DFT results

PBEsol predicts that HfPdFeGa [I-4m2] has a compression modulus of 169 GPa.
HSE06+D3(BJ) gives C14H8Te2 [P2_1/c] a compression modulus of 10 GPa.